Compound	Space group	Method	Remark	Result
tetragonal PdW2	P4/nmm, #129	r2SCAN meta-GGA	-	elastic constant C33 369.8 GPa; elastic constant C44 21.56 GPa; Poisson's ratio (Hill) 0.420; polycrystalline longitudinal sound velocity 4.487 km s⁻¹; polycrystalline shear wave velocity 1.664 km s⁻¹; elastic-constant Debye temperature TD 225.5 K
rhombohedral S2SeY4	R-3m, #166	DFT (PBEsol)	-	elastic constant C33 126.6 GPa; elastic constant C44 40.10 GPa; Poisson's ratio (Hill) 0.291; polycrystalline longitudinal sound velocity 5.030 km s⁻¹; polycrystalline shear wave velocity 2.729 km s⁻¹; elastic-constant Debye temperature TD 317.6 K
TaNbVN3	P3m1	DFT (PBEsol)	-	elastic constant C33 851.2 GPa; elastic constant C44 241.7 GPa; Poisson's ratio (Hill) 0.217
Mg3La3Ir2Au	P-62m	DFT (PBEsol)	-	elastic constant C33 109.8 GPa; elastic constant C44 39.88 GPa; Poisson's ratio (Hill) 0.339; polycrystalline longitudinal sound velocity 3.683 km s⁻¹; polycrystalline shear wave velocity 1.817 km s⁻¹; elastic-constant Debye temperature TD 215.2 K
hexagonal MoPt3	P63/mmc, #194	r2SCAN meta-GGA	-	elastic constant C33 467.6 GPa; elastic constant C44 84.28 GPa; Poisson's ratio (Hill) 0.335; polycrystalline longitudinal sound velocity 4.796 km s⁻¹; polycrystalline shear wave velocity 2.391 km s⁻¹; elastic-constant Debye temperature TD 322.1 K
tetragonal CGe	P42/mnm, #136	DFT (PBEsol)	-	elastic constant C33 425.5 GPa; elastic constant C44 123.4 GPa; Poisson's ratio (Hill) 0.212; Vickers hardness predicted by an empirical model 18.50 GPa; polycrystalline longitudinal sound velocity 7.713 km s⁻¹; polycrystalline shear wave velocity 4.664 km s⁻¹
Zr8Cu	I4/mmm	DFT (PBEsol)	-	elastic constant C33 106.6 GPa; elastic constant C44 43.14 GPa; Poisson's ratio (Hill) 0.398; polycrystalline longitudinal sound velocity 4.252 km s⁻¹; polycrystalline shear wave velocity 1.748 km s⁻¹; elastic-constant Debye temperature TD 213.6 K
trigonal AgPt2Te3	P-3m1, #164	DFT (PBEsol)	-	elastic constant C33 73.02 GPa; elastic constant C44 21.47 GPa; Poisson's ratio (Hill) 0.346; polycrystalline longitudinal sound velocity 2.972 km s⁻¹; polycrystalline shear wave velocity 1.442 km s⁻¹; elastic-constant Debye temperature TD 169.1 K
rhombohedral AuNi2PtSc4	R-3m, #166	DFT (PBEsol)	-	elastic constant C33 186.9 GPa; elastic constant C44 43.17 GPa; Poisson's ratio (Hill) 0.345; polycrystalline longitudinal sound velocity 4.670 km s⁻¹; polycrystalline shear wave velocity 2.272 km s⁻¹; elastic-constant Debye temperature TD 296.8 K
rhombohedral CoPd3Se6	R-3, #148	r2SCAN meta-GGA	-	elastic constant C33 69.60 GPa; elastic constant C44 20.27 GPa; Poisson's ratio (Hill) 0.333; polycrystalline longitudinal sound velocity 3.744 km s⁻¹; polycrystalline shear wave velocity 1.874 km s⁻¹; elastic-constant Debye temperature TD 231.7 K
hexagonal GaOSc3	P63/mmc, #194	DFT (PBEsol)	-	elastic constant C33 201.4 GPa; elastic constant C44 53.25 GPa; Poisson's ratio (Hill) 0.226; polycrystalline longitudinal sound velocity 6.378 km s⁻¹; polycrystalline shear wave velocity 3.793 km s⁻¹; elastic-constant Debye temperature TD 494.6 K
orthorhombic Ni2P2Yb	Fmmm, #69	DFT (PBEsol)	doubtful: it relaxed to a cell whose proportions differ from the given one's by over 8%	elastic constant C33 264.7 GPa; elastic constant C44 100.5 GPa; Poisson's ratio (Hill) 0.264; polycrystalline longitudinal sound velocity 5.501 km s⁻¹; polycrystalline shear wave velocity 3.117 km s⁻¹; elastic-constant Debye temperature TD 434.2 K
tetragonal Mo4TaW2	I4mm, #107	DFT (PBEsol)	-	elastic constant C33 495.7 GPa; elastic constant C44 116.8 GPa; Poisson's ratio (Hill) 0.296; polycrystalline longitudinal sound velocity 5.723 km s⁻¹; polycrystalline shear wave velocity 3.080 km s⁻¹; elastic-constant Debye temperature TD 408.8 K
hexagonal AsBiHf4P2	P-6m2, #187	DFT (PBEsol)	-	elastic constant C33 222.0 GPa; elastic constant C44 123.7 GPa; Poisson's ratio (Hill) 0.259; polycrystalline longitudinal sound velocity 4.575 km s⁻¹; polycrystalline shear wave velocity 2.608 km s⁻¹; elastic-constant Debye temperature TD 320.7 K
rhombohedral ordered InTe0.4Se0.4S0.2	R3m, #160	r2SCAN meta-GGA	-	elastic constant C33 34.55 GPa; elastic constant C44 12.60 GPa; Poisson's ratio (Hill) 0.349; polycrystalline longitudinal sound velocity 2.956 km s⁻¹; polycrystalline shear wave velocity 1.422 km s⁻¹; elastic-constant Debye temperature TD 158.8 K
tetragonal AsScY	P4/nmm, #129	DFT (PBEsol)	-	elastic constant C33 185.4 GPa; elastic constant C44 55.67 GPa; Poisson's ratio (Hill) 0.221; polycrystalline longitudinal sound velocity 5.543 km s⁻¹; polycrystalline shear wave velocity 3.317 km s⁻¹; elastic-constant Debye temperature TD 393.1 K
tetragonal AuPd2Zn	P4/mmm, #123	HSE06 hybrid DFT	-	elastic constant C33 172.1 GPa; elastic constant C44 84.36 GPa; Poisson's ratio (Hill) 0.367; polycrystalline longitudinal sound velocity 4.036 km s⁻¹; polycrystalline shear wave velocity 1.851 km s⁻¹; elastic-constant Debye temperature TD 249.6 K
trigonal CGe3Si2	P3m1, #156	DFT (PBEsol)	-	elastic constant C33 218.9 GPa; elastic constant C44 54.93 GPa; Poisson's ratio (Hill) 0.242; Vickers hardness predicted by an empirical model 8.681 GPa; polycrystalline longitudinal sound velocity 6.231 km s⁻¹; polycrystalline shear wave velocity 3.636 km s⁻¹
rhombohedral ordered Sc2AgIn0.5Al0.5	R-3m, #166	DFT (PBEsol)	-	elastic constant C33 161.4 GPa; elastic constant C44 30.56 GPa; Poisson's ratio (Hill) 0.320; polycrystalline longitudinal sound velocity 4.864 km s⁻¹; polycrystalline shear wave velocity 2.505 km s⁻¹; elastic-constant Debye temperature TD 307.4 K
tetragonal In2S4Zn	P-42m, #111	DFT (PBEsol)	-	elastic constant C33 57.81 GPa; elastic constant C44 33.21 GPa; highest Γ-point phonon frequency of the simulation cell 325.0 cm^-1; Poisson's ratio (Hill) 0.275; polycrystalline longitudinal sound velocity 4.119 km s⁻¹; polycrystalline shear wave velocity 2.296 km s⁻¹
YZrBi	I4/mmm	DFT (PBEsol)	-	elastic constant C33 154.9 GPa; elastic constant C44 39.79 GPa; Poisson's ratio (Hill) 0.289; polycrystalline longitudinal sound velocity 3.969 km s⁻¹; polycrystalline shear wave velocity 2.161 km s⁻¹; elastic-constant Debye temperature TD 243.7 K
tetragonal Co4Ge4ScSn2	I-42m, #121	DFT (PBEsol)	-	elastic constant C33 232.4 GPa; elastic constant C44 71.19 GPa; Poisson's ratio (Hill) 0.301; polycrystalline longitudinal sound velocity 5.355 km s⁻¹; polycrystalline shear wave velocity 2.856 km s⁻¹; elastic-constant Debye temperature TD 379.5 K
tetragonal Al4Ir3Pt	P4/mmm, #123	DFT (PBEsol)	-	elastic constant C33 269.1 GPa; elastic constant C44 114.4 GPa; Poisson's ratio (Hill) 0.310; polycrystalline longitudinal sound velocity 5.228 km s⁻¹; polycrystalline shear wave velocity 2.741 km s⁻¹; elastic-constant Debye temperature TD 381.9 K
tetragonal Bi2HfMgNi2	I-42d, #122	r2SCAN meta-GGA	-	elastic constant C33 181.3 GPa; elastic constant C44 55.76 GPa; Poisson's ratio (Hill) 0.258; polycrystalline longitudinal sound velocity 4.129 km s⁻¹; polycrystalline shear wave velocity 2.359 km s⁻¹; elastic-constant Debye temperature TD 288.2 K